At the DFT-r2SCAN level, the tetragonal LaB5C(110) surface [P4mm, tetragonal] shows a work function φ of 2.59 eV.
In the lab, CrB (Cmcm) shows a work function of 3.02 eV (extrapolated to 0 K from linear high-temperature dependence). At the DFT-r2SCAN level, the orthorhombic CrB(130) surface shows a work function φ of 4.99 eV.
According to r²SCAN+rVV10, the orthorhombic Fe2ThSiC(131) surface [Cmcm, orthorhombic] has a work function φ of 3.62 eV.
At the DFT-r2SCAN level, the half-Heusler CuMgSb(100) surface shows a work function φ of 4.00 eV.
According to DFT-r2SCAN, the (010) surface of ScNbB3 [Cmcm] has a work function φ of 3.71 eV.
According to DFT-r2SCAN, the (201) surface of V6MnSi [Pm-3] has a work function φ of 4.40 eV.
According to DFT-r2SCAN, the monoclinic Sn4Ag3Se8(010) surface [C2/m, monoclinic] has a work function φ of 4.81 eV.
At the DFT-r2SCAN level, the (11-20) surface of Tc3Pd [P63/mmc] shows a work function φ of 4.39 eV.
According to DFT (LDA), the hexagonal Ga5Ca(21-32) surface [P6/mmm, hexagonal] has a work function φ of 4.15 eV.
At the DFT-r2SCAN level, the (132) surface of ZrPd6Au5 [Cmmm] shows a work function φ of 4.91 eV.
At the DFT-r2SCAN level, the (111) surface of TaV [Cmmm] shows a work function φ of 4.68 eV.
At the DFT-r2SCAN level, the (012) surface of V2Cu [P21/m] shows a work function φ of 4.21 eV.
At the r²SCAN+rVV10 level, the tetragonal PtCo4(121) surface [I4/m, tetragonal] shows a work function φ of 5.11 eV.
At the r²SCAN+rVV10 level, the (110) surface of AlTi2O5 [Cmcm] shows a work function φ of 3.70 eV.
According to DFT-r2SCAN, the (10-17) surface of Ta2Nb3Mo2 [R-3m] has a work function φ of 4.62 eV.
At the DFT-r2SCAN level, the (110) surface of Y2NiInGe5 [Amm2] (no spin) shows a work function φ of 3.86 eV.
According to DFT-r2SCAN, the (331) surface of fluorite-type PtSn2 [Fm-3m] has a work function φ of 4.42 eV.
In the lab, Pb (fcc, Fm-3m) shows a work function of 4.25 eV (photoelectric emission). According to DFT-r2SCAN, the cubic Pb(110) surface [Fm-3m, cubic] has a work function φ of 3.78 eV.
According to r²SCAN+rVV10, the trigonal PdTe2(10-10) surface [P-3m1, trigonal] has a work function φ of 4.92 eV.
At the DFT-r2SCAN level, the (011) surface of Ca3Cu4Sn4 [Immm] shows a work function φ of 3.80 eV.
At the r²SCAN+rVV10 level, the hexagonal Ni4LaB(10-11) surface [P6/mmm, hexagonal] (no spin) shows a work function φ of 3.47 eV.
At the DFT (LDA) level, the orthorhombic HoGeSi(111) surface [Cmcm, orthorhombic] shows a work function φ of 4.04 eV.
At the DFT-r2SCAN level, the orthorhombic CuPd2Zr(121) surface [Pmmn, orthorhombic] shows a work function φ of 4.25 eV.
At the DFT-r2SCAN level, the (11-24) surface of hexagonal MnPtGa [P63/mmc] shows a work function φ of 4.39 eV.